Computed values

MACE-MPA-0 (machine-learned potential) gives NiCu<sub>4</sub> (C2/m) a frequency of the lowest Γ-point optical mode (negative values denote imaginary frequencies) of 128.4 1/cm. DFT (PBEsol) gives ordered W<sub>0.5</sub>Mo<sub>0.5</sub>Ge<sub>0.5</sub>Si<sub>1.5</sub> (Amm2) a frequency of the lowest Γ-point optical mode (negative values denote imaginary frequencies) of 166.4 1/cm. PET-OMat-S (machine-learned potential) predicts that Cd2Zn3S3Te2 (R3m) has a frequency of the lowest Γ-point optical mode (negative values denote imaginary frequencies) of 28.50 1/cm. MACE-MPA-0 (machine-learned potential) predicts that VWN<sub>2</sub> (Imm2) has a frequency of the lowest Γ-point optical mode (negative values denote imaginary frequencies) of 161.6 1/cm. DFT (PBEsol) gives HfZrCN (P3m1) a frequency of the lowest Γ-point optical mode (negative values denote imaginary frequencies) of 163.9 1/cm. DFT (PBEsol) gives In4GaP5 (Imm2) a frequency of the lowest Γ-point optical mode (negative values denote imaginary frequencies) of 56.06 1/cm. DFT (PBEsol) predicts that Sc2GaAlN4 (P4/mmm) has a frequency of the lowest Γ-point optical mode (negative values denote imaginary frequencies) of 118.0 1/cm. PBE+D3(BJ) predicts that TiAsCl (P3m1) has a frequency of the lowest Γ-point optical mode (negative values denote imaginary frequencies) of 141.2 1/cm.